Computed values

formula & space group & system & functional & softest optical mode frequency at q = 0 (negative if unstable) [1/cm] \\
\hline
TlCu$_{3}$O$_{2}$ (thallium copper oxide) & P2 & external pressure of 5 GPa & DFT-PBEsol & 17.34 \\
Nb-Mo-Pt compound NbMoPt$_{4}$ & Pmmm & - & DFT-PBEsol & 78.47 \\